First-principles data

When bilayer SnSe₂ (antiparallel, AbC AcB stacking) (at 1 GPa vertical pressure, sites listed from the bottom up, capitals for anions) is calculated with rev-vdW-DF2 (remark: not checked against measurements), the calculated band gap is 0.54 eV.
We ran PBEsol on t-HfO₂:Sc (P42/nmc) with 6.25% Sc on the cation sublattice and 1.56% charge-compensating V_O on the O sublattice (εxx = εyy = 0% referred to the polar phase's (111) plane, this phase's own lowest-energy orientation, one SQS realization, Hf₃₀Sc₂O₆₃) (remark: not checked against measurements; the tetragonal cell is distorted, and is tetragonal only on average) and found that its calculated band gap (counting any defect levels) is 4.15 eV.
When a 180° domain wall of (100) orientation in HfO₂ in its polar orthorhombic Pca2_1 structure (with the tetragonal pattern reversed and the polar layers in register, at +2% biaxial strain across the polar axis) is calculated with HSE06 on r2SCAN+rVV10 geometries (remark: not checked against measurements), the calculated band gap (of a single domain, on the supercell's k-mesh) is 6.10 eV, the calculated band gap (with the walls, on the supercell's k-mesh) is 5.94 eV, the valence band edge relative to a single domain's is 0.03 eV and the conduction band edge relative to a single domain's is -0.12 eV.
We ran PBEsol on t-ZrO₂:Al (P42/nmc) with 6.25% Al on the cation sublattice and 1.56% charge-compensating V_O on the O sublattice (εxx = εyy = -2% referred to the polar phase's (001) plane, this phase's own lowest-energy orientation, one SQS realization, Zr₃₀Al₂O₆₃) (remark: not checked against measurements) and found that its calculated band gap (counting any defect levels) is 3.91 eV.
When P42/nmc tetragonal ZrO₂ containing 6.25% titanium on the metal sites (εxx = εyy = +2% referred to the polar phase's (111) plane, this phase's own lowest-energy orientation, one SQS realization, Zr₃₀Ti₂O₆₄) is calculated with PBEsol (remark: not checked against measurements; the tetragonal cell is distorted, and is tetragonal only on average), the calculated band gap (counting any defect levels) is 3.40 eV.
We ran HSE06 on r2SCAN+rVV10 geometries on tetragonal (P42/nmc) HfO₂ co-doped with 12.5 at.% Al and 12.5 at.% Ta (cation basis) (0 GPa, Hf₂₄Al₄Ta₄O₆₄ quasirandom supercell, single configuration) (remark: not checked against measurements; the tetragonal cell is distorted, and is tetragonal only on average) and found that its calculated band gap (counting any defect levels) is 5.26 eV.
When antipolar Hf₀.₅Zr₀.₅O₂ (orthorhombic, Pbca, No. 61) with site occupancies of 3.12% Ga (cation) and 1.56% F (anion) (0 GPa, Zr₁₆Hf₁₅GaO₆₃F quasirandom supercell, single configuration) is calculated with HSE06 on r2SCAN+rVV10 geometries (remark: not checked against measurements), the calculated band gap (counting any defect levels) is 5.58 eV.
We ran PBEsol on oxygen-deficient Mg-doped rutile TiO₂ (1 Ti-site Mg and 1 O vacancy in 8 f.u.) (most stable configuration found, (101)-oriented film pseudomorphic on IrO₂, P1 symmetry) (remark: not checked against measurements; for one orientation of the dopants) and found that its calculated band gap is 2.20 eV.
We ran r2SCAN+rVV10 on GaN, layered hexagonal, buckling suppressed by constraint, Sc dopant on 25% of cation sites (in-plane cell vectors of the wurtzite phase's (0001) plane scaled by -1% biaxial strain, one special quasi-random Ga₃₆Sc₁₂N₄₈ cell) (remark: the same calculation in HSE06 missed its lab check) and found that its calculated band gap (counting any defect levels) is 2.58 eV.
When anatase-type TiO₂ containing 1 interstitial H and 1 Ti-site Y for every 16 formula units (lowest-energy configuration found, zero stress, space group Pm) is calculated with HSE06 on r2SCAN+rVV10 geometries (remark: not checked against measurements), the calculated band gap is 3.72 eV.
We ran HSE06 on Li and Nb co-doped wurtzite GaN (4.17% and 4.17% of cation sites, respectively) (0 GPa, Ga₄₄Li₂Nb₂N₄₈ quasirandom supercell, single configuration) (remark: this method missed its lab check) and found that its calculated band gap (counting any defect levels) is 3.03 eV.
We ran HSE06 on r2SCAN+rVV10 geometries on HfO₂:Ti (Pca2₁, Ti on 6.25% of cation sites) ((111) layer, -1% biaxial strain, one quasi-random Hf₃₀Ti₂O₆₄ structure, lowest polarization-inversion path found with no constraint on the path, 32 formula units) and found that its calculated band gap (at the transition state) is 4.69 eV.
We ran optB88-vdW//rev-vdW-DF2 on tantalum pentabromide (TaBr₅) (Pnma, No. 62) (remark: on a k-mesh that can miss the band edges) and found that its calculated band gap is 1.88 eV.
When Sn-doped m-ZrO₂ (P21/c), 37.5 cat% Sn (0 GPa, Zr₂₀Sn₁₂O₆₄ quasirandom supercell, single configuration) is calculated with r²SCAN (remark: not checked against measurements; the monoclinic phase is strongly distorted), the calculated band gap (counting any defect levels) is 3.85 eV.
When La/Nb co-substituted Pca2₁ HfO₂ (La on 3.12% of cation sites, Nb on 3.12% of cation sites) (0 GPa, Hf₃₀LaNbO₆₄ quasirandom supercell, single configuration) is calculated with HSE06 on r2SCAN+rVV10 geometries (remark: not checked against measurements), the calculated band gap (counting any defect levels) is 4.59 eV.
We ran LDA on polar Pca2₁ orthorhombic Hf₀.₅Zr₀.₅O₂ ((111) film, +3% epitaxial strain, one Hf₁₆Zr₁₆O₆₄ SQS supercell) (remark: not checked against measurements) and found that its calculated band gap is 3.97 eV.
When Mg/Ta co-substituted AlN in the layered hexagonal phase, kept flat, with cation-site fractions of 25% and 12.5%, respectively (in-plane cell vectors of the wurtzite phase's (0001) plane scaled by +1% biaxial strain, one special quasi-random Al₃₀Mg₁₂Ta₆N₄₈ cell) is calculated with HSE06 on r2SCAN+rVV10 geometries (remark: this method missed its lab check), the calculated band gap (counting any defect levels) is 1.62 eV.
When a rutile-based superlattice of TiO₂ and SiO₂ layered parallel to the (100) plane (P2/m phase, 7/1 cation-layer periodicity, no external stress) is calculated with DD-PBE0 on r2SCAN+rVV10 geometries (remark: not checked against measurements), the calculated band gap is 2.94 eV.
We ran HSE06 on r2SCAN+rVV10 geometries on wurtzite GaN with Sc on 16.7% of the cation sites ((0001) film at 0% biaxial strain, one quasi-random Ga40Sc8N48 cell, uniform polarization reversal through the layered hexagonal structure) and found that its calculated band gap (at the transition state) is 3.23 eV.
When polar orthorhombic (Pca21) ZrO₂ with Ga on 3.12% of the cation sites and F on 1.56% of the anion sites (zero stress, one Zr₃₁GaO₆₃F SQS supercell, coherent switching path through the t-phase) is calculated with HSE06 on r2SCAN+rVV10 geometries, the calculated band gap (at the transition state) is 5.75 eV.
When a monoclinic (P21/c) HfO₂ supercell with 12.5 Al atoms per 100 cation sites and 3.12 compensating vacancies per 100 O sites, with the dopants filling consecutive cation planes stacked along [001] of the polar phase (Hf₂₈Al₄O₆₂ cell at its equilibrium lattice parameters) is calculated with r²SCAN (remark: not checked against measurements), the calculated band gap (counting any defect levels) is 4.78 eV.
When Y–Si co-doped polar o-phase HfO₂ (Pca2_1) with Y on 12.5% and Si on 6.25% of cation sites, compensated by vacancies on 3.12% of O sites (0 GPa, Hf₂₆Y₄Si₂O₆₂ quasirandom supercell, single configuration) is calculated with HSE06 (remark: not checked against measurements; the polar phase is strongly distorted), the calculated band gap (counting any defect levels) is 5.76 eV.
When monoclinic P21/c Hf₀.₇₅Zr₀.₂₅O₂ with 6.25% cation-site La doping and 1.56% of O sites vacant for charge compensation (0 GPa, Hf₂₃Zr₇La₂O₆₃ quasirandom supercell, single configuration) is calculated with r²SCAN (remark: not checked against measurements), the calculated band gap (counting any defect levels) is 3.99 eV.
We ran LDA on O-deficient antipolar orthorhombic (Pbca) Hf₀.₅Zr₀.₅O₂ with 3.12% of the O sites vacant, uncompensated (0 GPa, Hf₁₆Zr₁₆O₆₂ quasirandom supercell, single configuration) (remark: not checked against measurements) and found that its calculated band gap (counting any defect levels) is 1.38 eV.
We ran HSE06 on r2SCAN+rVV10 geometries on layered hexagonal (held flat) GaN with O on 12.5% of anion sites and compensating vacancies on 4.17% of cation sites (Ga₄₆N₄₂O₆ cell at its equilibrium lattice parameters) (remark: this method missed its lab check) and found that its calculated band gap (counting any defect levels) is 2.74 eV.
We ran HSE06 on r2SCAN+rVV10 geometries on lanthanum-doped wurtzite GaN (4.17% of cation sites) (σ = 0, Ga₄₆La₂N₄₈ SQS (one configuration), homogeneous P reversal, wurtzite → h-BN-like → inverted wurtzite) and found that its calculated band gap (at the transition state) is 2.54 eV.
When non-polar orthorhombic (Pbcn) HfO2 with uncompensated vacancies on 3.12% of the O sites (Hf₃₂O₆₂ cell at its equilibrium lattice parameters) is calculated with HSE06 on r2SCAN+rVV10 geometries (remark: not checked against measurements), the calculated band gap (counting any defect levels) is 1.97 eV.
We ran PBEsol on Y–Ti co-doped polar o-phase Hf₀.₅Zr₀.₅O₂ (Pca2_1) with Y on 12.5% and Ti on 6.25% of cation sites, compensated by vacancies on 3.12% of O sites (0 GPa, Hf₁₃Zr₁₃Y₄Ti₂O₆₂ quasirandom supercell, single configuration) (remark: not checked against measurements) and found that its calculated band gap (counting any defect levels) is 3.00 eV.
When nitrogen-deficient layered hexagonal GaN (no buckling allowed) with Zn at a cation fraction of 6.25% compensated by vacancies at 2.08% of the nitrogen positions (0 GPa, Ga₄₅Zn₃N₄₇ quasirandom supercell, single configuration) is calculated with LDA (remark: the same calculation in HSE06 missed its lab check), the calculated band gap (counting any defect levels) is 0.68 eV.
We ran optB88-vdW//rev-vdW-DF2 on boron trioxide-I (remark: has imaginary modes; on a k-mesh that can miss the band edges) and found that its calculated band gap is 6.53 eV. Experiment gives it a band gap of 9.0 eV (α, hexagonal).
We ran LDA on t-Hf₀.₅Zr₀.₅O₂:Y (P42/nmc) with 12.5% Y on the cation sublattice and 3.12% charge-compensating V_O on the O sublattice (εxx = εyy = -2% referred to the polar phase's (111) plane, this phase's own lowest-energy orientation, one SQS realization, Hf₁₄Zr₁₄Y₄O₆₂) (remark: not checked against measurements) and found that its calculated band gap (counting any defect levels) is 4.07 eV.
When t-HfO₂:Sr (P42/nmc) with 3.12% Sr on the cation sublattice and 1.56% charge-compensating V_O on the O sublattice (0 GPa, Hf₃₁SrO₆₃ quasirandom supercell, single configuration) is calculated with r2SCAN+rVV10 (remark: not checked against measurements; the tetragonal cell is distorted, and is tetragonal only on average), the calculated band gap (counting any defect levels) is 4.77 eV.